Computed values

compound  symmetry  method  result
Sr2Pt4AlGe3  P-4m2  DFT-r2SCAN  (ρλ)_max (worst transport axis) 43.7 ×10⁻¹⁶ Ω m²
Y5Ni2Al  I4/mcm  DFT-r2SCAN  (ρλ)_max (worst transport axis) 26.8 ×10⁻¹⁶ Ω m²; degree of transport spin polarisation -9 %
MgZnRhO4  Imma  DFT-r2SCAN  (ρλ)_max (worst transport axis) 482 ×10⁻¹⁶ Ω m²
LiBa3Tc2O9  P-3m1  DFT-r2SCAN  (ρλ)_max (worst transport axis) 81.6 ×10⁻¹⁶ Ω m²
ZrTiC2  R-3m  DFT-r2SCAN  (ρλ)_max (worst transport axis) 28.0 ×10⁻¹⁶ Ω m²
MoMn3Pt12  P4/mmm  DFT-r2SCAN  (ρλ)_max (worst transport axis) 20.2 ×10⁻¹⁶ Ω m²; degree of transport spin polarisation 14 %
TmFe6Ga6  Immm  DFT-r2SCAN  (ρλ)_max (worst transport axis) 29.2 ×10⁻¹⁶ Ω m²; degree of transport spin polarisation 68 %
VRu6Si5  Cmmm  DFT-r2SCAN  (ρλ)_max (worst transport axis) 82.5 ×10⁻¹⁶ Ω m²
YbSi2  P6/mmm  DFT-r2SCAN  (ρλ)_max (worst transport axis) 22.8 ×10⁻¹⁶ Ω m²
Ti4SnC2  R-3m  DFT-r2SCAN  (ρλ)_max (worst transport axis) 85.8 ×10⁻¹⁶ Ω m²; degree of transport spin polarisation -17 %
Y2Sc6Zr  P6/mmm  DFT-r2SCAN  (ρλ)_max (worst transport axis) 50.6 ×10⁻¹⁶ Ω m²
AcRh2Al5  Immm  DFT-r2SCAN  (ρλ)_max (worst transport axis) 25.2 ×10⁻¹⁶ Ω m²
Cs3AgPo  P63/m  r2SCAN+rVV10  (ρλ)_max (worst transport axis) 285 ×10⁻¹⁶ Ω m²
La3Co4P4  Immm  DFT-r2SCAN  (ρλ)_max (worst transport axis) 28.2 ×10⁻¹⁶ Ω m²
MgMnO4  C2221  r2SCAN+U  (ρλ)_max (worst transport axis) 289 ×10⁻¹⁶ Ω m²; degree of transport spin polarisation 100 %
YCoRh2B  P4/mmm  DFT-r2SCAN  (ρλ)_max (worst transport axis) 32.3 ×10⁻¹⁶ Ω m²; degree of transport spin polarisation -48 %
Ca5AuPb4  P4/mmm  DFT-r2SCAN  (ρλ)_max (worst transport axis) 58.3 ×10⁻¹⁶ Ω m²
ZrCu2P2  Cmcm  DFT-r2SCAN  (ρλ)_max (worst transport axis) 43.0 ×10⁻¹⁶ Ω m²
Sr2MgIn3Ga4  P-4m2  DFT-r2SCAN  (ρλ)_max (worst transport axis) 63.9 ×10⁻¹⁶ Ω m²
Sc3HfAl8  P3m1  DFT-r2SCAN  (ρλ)_max (worst transport axis) 31.5 ×10⁻¹⁶ Ω m²
TaRu5  Cmmm  DFT-r2SCAN  (ρλ)_max (worst transport axis) 9.24 ×10⁻¹⁶ Ω m²
Sc3Mn2PdGe3  Amm2  DFT-r2SCAN  (ρλ)_max (worst transport axis) 174 ×10⁻¹⁶ Ω m²
Sr3Pd2Al4  C2/m  DFT-r2SCAN  (ρλ)_max (worst transport axis) 41.0 ×10⁻¹⁶ Ω m²
Y3Al4Si2  P-62m  DFT-r2SCAN  (ρλ)_max (worst transport axis) 39.1 ×10⁻¹⁶ Ω m²
Zr2IrAl3  R-3m  DFT-r2SCAN  (ρλ)_max (worst transport axis) 17.3 ×10⁻¹⁶ Ω m²
LiIr5Be6  Immm  DFT-r2SCAN  (ρλ)_max (worst transport axis) 14.3 ×10⁻¹⁶ Ω m²
LaCo2Sb2  I4/mmm  DFT-r2SCAN  (ρλ)_max (worst transport axis) 25.7 ×10⁻¹⁶ Ω m²
CeRhPbH2  P63/mmc  DFT-r2SCAN  (ρλ)_max (worst transport axis) 23.8 ×10⁻¹⁶ Ω m²; degree of transport spin polarisation 0.0 %
Ba4ZnBi4  P42/nmc  r2SCAN+rVV10  (ρλ)_max (worst transport axis) 36.7 ×10⁻¹⁶ Ω m²
Sr4NiGa3  Pmm2  DFT-r2SCAN  (ρλ)_max (worst transport axis) 47.2 ×10⁻¹⁶ Ω m²
BaSrCuGeSi2  Fmmm  DFT-r2SCAN  (ρλ)_max (worst transport axis) 214 ×10⁻¹⁶ Ω m²
CuMnTiS4  Imma  DFT-r2SCAN  (ρλ)_max (worst transport axis) 66.5 ×10⁻¹⁶ Ω m²; degree of transport spin polarisation 92 %